Computed values

ZrTiF6 (R-3m) was studied in r2SCAN+U, where its E_form equals -3.77 eV atom⁻¹. Within DFT-r2SCAN, Bi2ZnTiO6 (Amm2) is found to have an E_form of -1.94 eV atom⁻¹. Within DFT-r2SCAN, caesium ozonide (P21/c) is found to have an E_form of -0.68 eV atom⁻¹. Within DFT-r2SCAN, Mn6CN2 (P-31m) is found to have an E_form of -0.32 eV atom⁻¹. Within DFT-r2SCAN, Sc8CTe3Se3 (R-3m) is found to have an E_form of -1.34 eV atom⁻¹. La5As4O (I4) was studied in r2SCAN+rVV10, where its E_form equals -2.01 eV atom⁻¹. MoNi7 (P-6m2) was studied in DFT-r2SCAN, where its E_form equals 0.06 eV atom⁻¹. Ti2Ir6B (Fm-3m) was studied in DFT-r2SCAN, where its E_form equals -0.76 eV atom⁻¹. C7H7NO3 (P-1) was studied in r2SCAN+rVV10, where its E_form equals -0.19 eV atom⁻¹. ScNiPtGa (P-6m2) was studied in DFT-r2SCAN, where its E_form equals -0.84 eV atom⁻¹. Ac6CrGe2S14 (P1) was studied in r2SCAN+rVV10, where its E_form equals -1.93 eV atom⁻¹. RbMoF4 (P21/c) was studied in r2SCAN+U, where its E_form equals -2.92 eV atom⁻¹.